Calculated properties

W3MoO12 (Amm2), -1.2% uniaxial strain along [010]; PBE; E(ε) − E(0): 1.446 meV atom⁻¹; tension-positive uniaxial stress: -2.563 GPa
Fe2TiO5 (Cmcm), +1.5% biaxial strain in the (100) plane; CHGNet 0.3.0 (machine-learned potential); E(ε) − E(0): 2.879 meV atom⁻¹; mean in-plane normal stress in the tension-positive convention: 2.460 GPa